{"formula": "Ti4GaC2", "sg": "P63/mmc", "case": "(20-21) surface", "xc": "r²SCAN+rVV10", "E_vac − E_F [eV]": 3.75}
{"formula": "Sc₄O₅", "sg": "I4/m", "case": "(130) face", "xc": "r2SCAN", "E_vac − E_F [eV]": 2.22}
{"formula": "ThRu₂Si₂", "sg": "I4/mmm", "case": "(103) face", "xc": "r²SCAN+rVV10", "E_vac − E_F [eV]": 4.05}
{"formula": "Pr₂Rh₂Cu", "sg": "Cmce", "case": "(112) face", "xc": "PBEsol", "E_vac − E_F [eV]": 3.56}
{"formula": "Sc₃As₂S", "sg": "Immm", "case": "(103) face", "xc": "r2SCAN", "E_vac − E_F [eV]": 3.44}
{"formula": "Hf₅Rh₂In₄", "sg": "Pbam", "case": "(041) face", "xc": "r2SCAN", "E_vac − E_F [eV]": 4.11}
{"formula": "Nb₆AlSb", "sg": "Pm3̄", "case": "(211) face", "xc": "r2SCAN", "E_vac − E_F [eV]": 3.84}
{"formula": "In₃Si₂₃", "sg": "Pm3̄n", "case": "(111) face", "xc": "r2SCAN", "E_vac − E_F [eV]": 4.27}
{"formula": "MgTi₄N₅", "sg": "I4/m", "case": "(001) face", "xc": "r2SCAN", "E_vac − E_F [eV]": 2.68}
{"formula": "Zr₅AlSn₂", "sg": "I4/mcm", "case": "(101) face", "xc": "PBEsol", "E_vac − E_F [eV]": 3.71}
{"formula": "Ru3Ge7", "sg": "Im-3m", "case": "(110) surface", "xc": "r2SCAN", "E_vac − E_F [eV]": 4.52}
{"formula": "ScNi2In", "sg": "Fm-3m", "case": "(331) surface, no spin", "xc": "r2SCAN", "E_vac − E_F [eV]": 3.70}
{"formula": "Li₄HgBi₃", "sg": "P4/mmm", "case": "(113) face", "xc": "r²SCAN+rVV10", "E_vac − E_F [eV]": 3.80}
{"formula": "Cu2Sb-type MnAlGe", "sg": "P4/nmm", "case": "(110) surface", "xc": "r2SCAN", "E_vac − E_F [eV]": 4.10}
{"formula": "BaSr2Zn4", "sg": "Immm", "case": "(107) surface", "xc": "r2SCAN", "E_vac − E_F [eV]": 2.65}
{"formula": "Y₂NiIn₂Sn₄", "sg": "Cmmm", "case": "(130) face, non-spin-polarized", "xc": "r2SCAN", "E_vac − E_F [eV]": 4.22}
{"formula": "Fe₄CoAl", "sg": "P4/mmm", "case": "(103) face", "xc": "r2SCAN", "E_vac − E_F [eV]": 4.71}
{"formula": "Ca2Ag5", "sg": "Ibam", "case": "(130) surface", "xc": "r2SCAN", "E_vac − E_F [eV]": 3.40}
{"formula": "Ca₂NiPd₂", "sg": "Cmce", "case": "(010) face, non-spin-polarized", "xc": "r2SCAN", "E_vac − E_F [eV]": 2.80}
{"formula": "Sc₃CuGe₃", "sg": "C2/m", "case": "(201̄) face", "xc": "r2SCAN", "E_vac − E_F [eV]": 3.27}
{"formula": "Li₂HgTl", "sg": "P4/mmm", "case": "(103) face", "xc": "r²SCAN+rVV10", "E_vac − E_F [eV]": 3.50}
{"formula": "NbPd7", "sg": "C2/m", "case": "(22-1) surface", "xc": "r2SCAN", "E_vac − E_F [eV]": 4.89}
{"formula": "ScNiCu", "sg": "Pnma", "case": "(210) face, non-spin-polarized", "xc": "r2SCAN", "E_vac − E_F [eV]": 3.92}
{"formula": "Hf₃InN", "sg": "Pm3̄m", "case": "(110) face", "xc": "r2SCAN", "E_vac − E_F [eV]": 3.73}
{"formula": "Y₂Zn₂Te", "sg": "P6̄m2", "case": "(112̄4) face", "xc": "r²SCAN+rVV10", "E_vac − E_F [eV]": 3.55}
{"formula": "L10 NiPt", "sg": "P4/mmm", "case": "(100) surface", "xc": "r2SCAN", "E_vac − E_F [eV]": 4.74}
{"formula": "Pd₁₃Ge₂", "sg": "P1̄", "case": "(212) face", "xc": "r²SCAN+rVV10", "E_vac − E_F [eV]": 5.11}
{"formula": "Pd₅Al₃", "sg": "Pbam", "case": "(041) face", "xc": "r2SCAN", "E_vac − E_F [eV]": 4.85}
{"formula": "Mg₂Pd₃Sb", "sg": "P3̄m1", "case": "(112̄0) face", "xc": "r2SCAN", "E_vac − E_F [eV]": 4.25}
{"formula": "GaSb2Te4", "sg": "R-3m", "case": "(0001) surface", "xc": "r²SCAN+rVV10", "E_vac − E_F [eV]": 4.75}
{"formula": "LiNb2B6", "sg": "P6/mmm", "case": "(11-21) surface", "xc": "r²SCAN+rVV10", "E_vac − E_F [eV]": 4.57}
{"formula": "Ca3NiSn3", "sg": "C2/m", "case": "(20-1) surface, no spin", "xc": "r²SCAN+rVV10", "E_vac − E_F [eV]": 2.76}